Simulation summary

PBE run on B1 rubidium fluoride(0 0 1), 14.4-Å-thick slab finished: calculated direct band gap = 4.866 eV [lab value: bulk RbF (Fm-3m): band gap 10.4 eV]
HSE06@PBE run on PdPtSe2S2 (P21/c, monoclinic) finished: calculated direct band gap = 1.566 eV
vdW-DF run on AlSc2N3(10-10) (P-3m1, trigonal), 8.0-Å-thick slab finished: calculated direct band gap = 0.892 eV
r2SCAN run on Li4NCl(11-20) (R-3m, rhombohedral), 3.6-Å-thick slab finished: calculated direct band gap = 1.113 eV